Calculated properties

- the reaction Al(C2H5)3Cl* + Rh(CO)2* → Al(C2H5)2Cl* + Rh(C2H5)(CO)2* on Al/Rh-terminated RhAl(110): optB88-vdW//rev-vdW-DF2 (remark: this method puts whole depositions too far uphill) ΔE_rxn (species adsorbed separately) -0.49 eV
- BPSG oxide with atomic ratios B/Si = 3/14 and P/Si = 2/14 (simulation cell Si28B6P4O75), reaction B-O + HCl → B-Cl + H-O of one molecule with one B-O bond, at one 1.37 Å bond picked for a low transition state, with the attacked B bonded to 3 O, and the leaving O to 1 B and 1 Si at an angle of 118° to the bond, at the transition state: r²SCAN+rVV10 (remark: the glass is a bond-switching model; the attacked bond doesn't fully break) imaginary frequency (rest of the glass fixed) 549 1/cm, internuclear distance r between the attacked boron and the leaving oxygen 1.52 Å, interatomic distance from the attacked B center to the Cl of the reacting molecule 2.28 Å, r(Cl_mol···H_transferred) 1.72 Å, distance of the transferred hydrogen atom from the leaving oxygen atom 1.10 Å
- interstitial Ca atom in organosilicate glass (SiCOH) with a single methyl group per Si, charge: +2, configurational average over supercells: HSE06 on r²SCAN geometries (remark: not checked against measurements; the glass is a bond-switching model; a saddle is unconfirmed) effective migration barrier over 10 Å, measured from the lowest site 1.79 eV
- Ta on W's site beside a vacancy of Se in free-standing monolayer 2H-WSe2: dielectric-dependent range-separated hybrid r²SCAN (remark: such values missed their lab check) trap level Et − Ev (1-/0) 0.84 eV, trap depth Ec − Et (1-/0) 1.73 eV, vacuum-referenced (0/-1) charge transition level -4.92 eV
- anatase polymorph of TiO2 with substitution of 1 Ti by Bi and 1 O by F in every 8 formula units, stress-free P1 structure, lowest-energy arrangement identified, parent anatase axes, a ≤ b: DFT (PBEsol) (remark: the same calculation in r2SCAN+rVV10 missed its lab check; functionals give different space groups; the cell is polar, so this may be a frozen ferroelectric's response) soft-mode frequency (E ∥ a) 250 1/cm, frequency of the b-polarised soft phonon 58 1/cm, soft-mode frequency along the c axis 316 1/cm, soft-mode dielectric strength normalised to the sum over all polar phonons (E ∥ a) 0.17, b-axis soft-mode contribution normalized to the b-axis ionic dielectric constant 0.28, soft-mode dielectric strength normalised to the sum over all polar phonons (E ∥ c) 0.17
- a single Cu adatom on Si(100)-(2×1), with one Cl on each dimer atom: r²SCAN+rVV10 (remark: may depend on the cell and k-mesh) nearest-neighbor Cl distance at the saddle point of the minimum-barrier hop 2.29 Å, height h at the TS of the most favorable hop, above the top atom of the clean surface -1.72 Å, unsigned Hirshfeld spin moment of the adatom in the transition state for the easiest hop 0.00 μ_B
- 3C-SiC (space group F-43m), Ir dopant on a Si site (Ir_Si), charge state +1: r2SCAN meta-GGA d(Ir–C) for the 4 closest C atoms 1.99 Å, spring constant along the Ir–C axis for each of the 4 nearest C atoms 11.4 eV/Å²
- otherwise H-covered Ge(001) with a (2×1) reconstruction, reaction SiH2Cl2(g) → SiHCl2* + H* (dissociative adsorption) at the two atoms of one dimer (bare Ge and bare Ge), slab model with a 2.56 nm² lateral cell: HSE06-D3(BJ)//r²SCAN+rVV10 with a ωB97M-V cluster correction (remark: not checked against measurements) adsorption energy before reaction (negative if bound) -0.57 eV, energy change on going from the separated reactants to the product -1.91 eV